## SiBr4 + SiCl4 → SiBr3Cl + SiBrCl3 TS (ligand exchange, gas phase), S = 0 pathway
ωB97X-D3(BJ) results
unsigned imaginary frequency νi: 88 1/cm
Σq_Hirshfeld (atoms of reactant 1): 0.10 e